We ran transition-state theory on r2SCAN+rVV10 (no better than guessing on published processes) on the initial uptake of Hf(NO3)4 after the inhibitor aniline (100 Pa; a layer with a one-molecule gap in each cell wherever it stays) on bare W(110) versus amorphous Si₃N₄ with 4.3 NH₂ and 4.3 NH per nm² (P_prec = 10 Pa) (remark: this method missed its lab check on sticking probabilities; first steps on ideal surfaces, not a film's selectivity; one patch of a glass that a learned potential made; the slab has a lower form; this approach missed its lab check on selectivity; uptake on Si3N4 may be too high; uptake on W(110) may be too high) and found that its decadic logarithm of the uptake rate ratio r(W(110))/r(Si₃N₄) at 150 °C is 0.0, its decadic logarithm of the uptake rate ratio r(W(110))/r(Si₃N₄) at 250 °C is 0.7 and its decadic logarithm of the uptake rate ratio r(W(110))/r(Si₃N₄) at 350 °C is 1.7.